Task: estimate the r²SCAN+rVV10 shifted to the HSE06 gap result for Cs3Hg2Cl7 (space group I4/mmm).
Answer: calculated optical absorption onset relative to E<sub>g</sub> 1.35 eV, direct absorption onset at α = 10 μm⁻¹ 4.43 eV, direct-transition absorption coefficient α(589 nm) 0.00 per μm and ideal solar cell efficiency η (thickness L = 0.5 μm, direct absorption) 2.7 %

Task: estimate the r²SCAN+rVV10 shifted to the HSE06 gap result for K<sub>4</sub>BeBi<sub>2</sub> (space group R-3m).
Answer: calculated optical absorption onset relative to E<sub>g</sub> 0.71 eV, direct absorption onset at α = 10 μm⁻¹ 2.43 eV, direct-transition absorption coefficient α(589 nm) 4.5 per μm and ideal solar cell efficiency η (thickness L = 0.5 μm, direct absorption) 17.0 %